Calculated properties

crystal; symmetry; case; method; E_f (5 nm NP, from slabs relaxed by MLIP, not DFT) [eV atom⁻¹]
spinel V2AlO4; Fd-3m, #227; -; r2SCAN, with faces that a learned potential relaxed and DFT didn't; -2.668
NdCoSi2; Cmcm; -; r2SCAN, with faces that a learned potential relaxed and DFT didn't; -0.486
LiTaO3; Pnna; -; r2SCAN, with faces that a learned potential relaxed and DFT didn't; -2.824
Nb6CsP3S6; P-62m, #189; -; r2SCAN+rVV10, with faces that a learned potential relaxed and DFT didn't; -1.141
magnesium copper phosphide (MgCuP); P-62m, #189; -; PBEsol, with faces that a learned potential relaxed and DFT didn't; -0.340
Dy2Ge2O7; P41212; -; PBEsol, with faces that a learned potential relaxed and DFT didn't; -2.541
tin tantalum oxide (SnTa2O6); P-1, #2; -; r2SCAN, with faces that a learned potential relaxed and DFT didn't; -2.597
sodium cobalt arsenide (NaCo2As2); I4/mmm, #139; -; r2SCAN, with faces that a learned potential relaxed and DFT didn't; -0.178
lithium strontium titanium nitride (LiSr2TiN3); P4/nmm, #129; -; r2SCAN, with faces that a learned potential relaxed and DFT didn't; -0.993
L21 InCu2Tb; -; face: (1 0 0); r2SCAN, with faces that a learned potential relaxed and DFT didn't; -0.171
MgFe17Hg4Zn4; P4/m; -; r2SCAN, with faces that a learned potential relaxed and DFT didn't; 0.278
Fe5SiSb2; I4/mcm, #140; -; r2SCAN, with faces that a learned potential relaxed and DFT didn't; 0.306
silver aluminum vanadium oxide (AgAl3V2O10); R-3m, #166; -; r2SCAN+rVV10, with faces that a learned potential relaxed and DFT didn't; -2.553
cesium titanium ruthenium arsenide (CsTi2Ru4As2); I4/mmm, #139; -; r2SCAN, with faces that a learned potential relaxed and DFT didn't; -0.319
Mn5Ge2Si; Cmcm, #63; -; r2SCAN, with faces that a learned potential relaxed and DFT didn't; -0.072
K3PO4 (tripotassium phosphate); P213, #198; -; r2SCAN, with faces that a learned potential relaxed and DFT didn't; -2.314